NiCp(NO) adsorbed on Ni/Si-terminated NiSi(111) precovered with 5.2 Cl per nm² (1.16 nm² cell) was studied in rev-vdW-DF2 (remark: this method missed its lab check on clean surfaces; the layer rearranges into a higher form than its reference, and a lower one may exist; the search may have missed a lower arrangement of the layer), where its E_ads (negative if bound) equals -1.79 eV and its shift in adsorption energy vs. the clean surface (positive if weaker) equals 0.98 eV.